PBEsol+DMFT predicts that Ti2F3I3 (Amm2) has a largest long-lived d-shell local moment in the paramagnetic state of 0.505 Bohr magnetons and a largest unscreened (instantaneous) d-shell local moment of 1.388 Bohr magnetons.
PBEsol+DMFT gives a substitutional As impurity at the S site (As_S) (site 3 of 3) in AlMnS7Y3 (P6_3, No. 173) (site fraction 1/14) (remark: not the ground state) a largest long-lived d-shell local moment in the paramagnetic state of 4.457 Bohr magnetons and a largest unscreened (instantaneous) d-shell local moment of 4.522 Bohr magnetons.